DFT results

| crystal | symmetry | functional | remark | result |
|---|---|---|---|---|
| Y2Rh3PtGe4 | P-4m2 | r2SCAN | - | D(EF) with spin-orbit interaction 0.38 per eV per atom |
| PbFCl-type lanthanum fluoride selenide | - | r2SCAN | - | La 5d PDOS per atom integrated over occupied states 1.4; centre of gravity of the occupied La 5d states with respect to the top of the valence band -3.36 eV; La 4f PDOS per atom integrated over occupied states 0.2; centre of gravity of the occupied La 4f states with respect to the top of the valence band -2.14 eV; Se 4p PDOS per atom integrated over occupied states 4.6; centre of gravity of the occupied Se 4p states with respect to the top of the valence band -1.46 eV |
| La11Fe4Ga9 | Cmmm | r2SCAN | - | electric field gradient (EFG) Vzz at iron nuclei 1.17 ×10²¹ V/m²; η of the EFG at Fe 0.46 |
| Nb2VTe4Se2 | P3m1 | r²SCAN+rVV10 | - | electric field gradient (EFG) Vzz at vanadium nuclei -7.62 ×10²¹ V/m²; η of the EFG at V 0.00; modulus of the vanadium nuclear quadrupole coupling e²Qq/h 9.58 MHz; highest nuclear quadrupole resonance frequency of vanadium 2.05 MHz |
| BaAg2PdF6 | C2/m | r2SCAN | - | formation enthalpy -2.09 eV per atom |
| Y3Ir3Zn | Cmcm | r2SCAN | - | average QTAIM charge of Y 1.68 e; average QTAIM charge of Ir -1.71 e; average QTAIM charge of Zn 0.09 e |
| LuHO | F-43m | r2SCAN | - | average QTAIM charge of Lu 2.13 e; average QTAIM charge of O -1.43 e; average QTAIM charge of H -0.69 e |
| La3Pt2Si4 | C2/m | r2SCAN | metallic, and in good metals electrons carry most of the heat | K/G 2.00; longitudinal speed of sound 4.73 km/s; sound velocity vT (shear mode) 2.59 km/s; mean sound velocity vm 2.89 km/s; Debye temperature TD 306 K; theoretical minimum κL 0.70 W/m-K |